Computed values

Q: What does GGA-PBEsol give for the (11-20) facet of CdZn$_{4}$Se$_{2}$Te$_{3}$ (R3m, No. 160) (film thickness 8.4 Å)?
A: The γ$_{surf}$ is 0.25 J m⁻².